DFT results

am-InGaZnO4, O atom (bonded to 2 In and 2 Zn; 3.15 Å from the defect) at an O vacancy (charge +2; the missing O was bonded to 3 In and 1 Zn; nearest metals In at 2.2 Å, In at 2.4 Å, Zn at 2.5 Å, In at 2.5 Å and Zn at 3.1 Å)
functional: HSE06 on r2SCAN geometries
remark: such values missed their lab check; a learned potential made the glass; the sign means little, as η is near 1
¹⁷O quadrupole coupling constant (C_Q): 3.98 MHz